| Crystal | Symmetry | Theory | Minimum direct band gap (QSGW) [eV] |
|---|---|---|---|
| KNa$_2$BiO$_4$ (potassium sodium bismuth oxide) | P2/c | QSGW | 4.57 |